| crystal | system | method | remark | result |
|---|---|---|---|---|
| a 3-layer stack of WS2 in AbA BcB CaC stacking | sites lettered from the bottom, anions in capitals, in an applied vertical field D/ε0, positive upward, atoms held fixed, steps are vacuum above minus below, without the applied field's own drop | r2SCAN+rVV10 | not checked against measurements | electrostatic potential step at -2 V/nm -3167.2 mV; electrostatic potential step at -1 V/nm -1637.4 mV; electrostatic potential step at -0.4 V/nm -719.8 mV; electrostatic potential step at 0 V/nm -107.9 mV; electrostatic potential step at 0.4 V/nm 503.9 mV; electrostatic potential step at 1 V/nm 1421.5 mV |
| a 4-layer stack of WSe2 in AbA BcB AbA BcB stacking | sites lettered from the bottom, anions in capitals, in an applied vertical field D/ε0, positive upward, atoms held fixed, steps are vacuum above minus below, without the applied field's own drop | DFT (LDA) | not checked against measurements | electrostatic potential step at -2 V/nm -4569.2 mV; electrostatic potential step at -1 V/nm -2317.3 mV; electrostatic potential step at -0.4 V/nm -967.5 mV; electrostatic potential step at 0 V/nm -67.3 mV; electrostatic potential step at 0.4 V/nm 832.8 mV; electrostatic potential step at 1 V/nm 2181.5 mV |
| antiparallel-stacked SnS₂ bilayer in the AbC AcB configuration | sites labeled bottom to top, uppercase for anions, external vertical field D/ε0, upward taken as positive, frozen geometry, potential in the vacuum above minus that below, external linear potential removed | HSE06 on r2SCAN+rVV10 geometries | not checked against measurements | electrostatic potential step at -2 V/nm -1876.3 mV; electrostatic potential step at 0 V/nm 5.6 mV; electrostatic potential step at 2 V/nm 1887.7 mV |
| WSSe/WSSe bilayer (AbA BcB, bottom layer S-W-Se, top layer Se-W-S, both read upward) | sites labeled bottom to top, uppercase for anions, external vertical field D/ε0, upward taken as positive, frozen geometry, potential in the vacuum above minus that below, external linear potential removed | DFT (LDA) | not checked against measurements | electrostatic potential step at -2 V/nm -2202.2 mV; electrostatic potential step at -1 V/nm -1125.6 mV; electrostatic potential step at -0.4 V/nm -479.8 mV; electrostatic potential step at 0 V/nm -49.0 mV; electrostatic potential step at 0.4 V/nm 381.6 mV; electrostatic potential step at 1 V/nm 1027.3 mV |
| α-In2Se3-type monolayer of Ga2Se3 in its polar form | the polar form is taken with its fourfold metal below and sixfold above, in an applied vertical field D/ε0, positive upward, atoms held fixed, steps are vacuum above minus below, without the applied field's own drop | r2SCAN+rVV10 | not checked against measurements | electrostatic potential step at -2 V/nm -2899.5 mV; electrostatic potential step at -1 V/nm -2092.6 mV; electrostatic potential step at -0.4 V/nm -1608.3 mV; electrostatic potential step at 0 V/nm -1285.3 mV; electrostatic potential step at 0.4 V/nm -962.3 mV; electrostatic potential step at 1 V/nm -477.7 mV |
| an α-In2Se3-type monolayer of Ga2S3 in its polar form | the polar form is taken with its fourfold metal below and sixfold above, in an applied vertical field D/ε0, positive upward, atoms held fixed, steps are vacuum above minus below, without the applied field's own drop | HSE06 on r2SCAN+rVV10 geometries | not checked against measurements | electrostatic potential step at -2 V/nm -3123.9 mV; electrostatic potential step at 0 V/nm -1662.9 mV; electrostatic potential step at 2 V/nm -200.0 mV |
| 4-layer stack of H-MoTe2 in AbA BcB AbA BcB stacking | sites labeled bottom to top, uppercase for anions, external vertical field D/ε0, upward taken as positive, frozen geometry, potential in the vacuum above minus that below, external linear potential removed | rev-vdW-DF2 | not checked against measurements | electrostatic potential step at -2 V/nm -5177.7 mV; electrostatic potential step at -1 V/nm -2617.6 mV; electrostatic potential step at -0.4 V/nm -1082.0 mV; electrostatic potential step at 0 V/nm -58.2 mV; electrostatic potential step at 0.4 V/nm 965.9 mV; electrostatic potential step at 1 V/nm 2501.6 mV |
| a parallel bilayer of MoSe2 in AbA BcB stacking | sites lettered from the bottom, anions in capitals, in an applied vertical field D/ε0, positive upward, atoms held fixed, steps are vacuum above minus below, without the applied field's own drop | HSE06 on r2SCAN+rVV10 geometries | not checked against measurements | electrostatic potential step at -2 V/nm -2255.7 mV; electrostatic potential step at 0 V/nm -46.4 mV; electrostatic potential step at 2 V/nm 2162.8 mV |